First-principles data

Formula & Symmetry & System & Functional & Computed electronic band gap [eV] \\
\hline
BiLi3O4 & Fmmm, No. 69 & - & DFT (r2SCAN) & 1.4 \\
As2CuNa5 & C2/m, No. 12 & - & hybrid DFT (HSE06) & 1.0 \\
AgCaSr(110) slab & C2/m, No. 12 & film 16.1 angstroms in thickness & HISS & 0.0 \\
Cu4Pt3(001) slab & C2/m, No. 12 & film 12.2 angstroms in thickness & DFT-PBEsol & 0.0 \\